amorphous SiO2 with 4.1 OH per nm², reaction O-H* + SiH3(NiPr2) → O-SiH2(NiPr2)* + H2 (SiH3(NiPr2) = (diisopropylamino)silane), 1.45 nm² cell, gas at 10 Pa | transition-state theory on HSE06-D3(BJ)//r²SCAN+rVV10 (remark: r2SCAN+rVV10 missed its lab check on sticking probabilities; one patch of a glass that a learned potential made; the adsorbed and transition states count from slightly different forms of the surface; the slab has a lower form; with estimated vibrations) | base-10 logarithm of the unimolecular rate constant from the adsorbed state in s⁻¹ at 250 °C: -3.9